Computed values

Within r2SCAN meta-GGA, a Ga atom (bonded to 4 O at 1.81 to 1.91 Å) (the lower in coupling of 2 such) in low-density a-InGaZnO$_4$ model with ρ = 4.75 g·cm⁻³ (quenched sample no. 1, free of defects) (remark: such values missed their lab check; a learned potential made the glass) is found to have a ⁷¹Ga quadrupolar coupling constant C_Q of -21.0 MHz and an asymmetry parameter of the nuclear quadrupole interaction of 0.54. A Ga atom (bonded to 6 O; to 5 O without the defect; 3.84 Å from the defect) at an O vacancy holding one H (charge -1; as H on metal; the missing O was bonded to 3 Ga; nearest metals Ga at 1.7 Å, Ga at 1.9 Å, Ga at 2.2 Å, Ga at 2.7 Å and Ga at 3.2 Å) in amorphous Ga$_2$O$_3$ (a-Ga$_2$O$_3$) was studied in HSE06 on r²SCAN geometries (remark: such values missed their lab check; a learned potential made the glass; metals trap two of the electrons, and in HSE06 such forms are almost never as stable as charge +1), where its ⁷¹Ga quadrupolar coupling constant C_Q equals 29.5 MHz.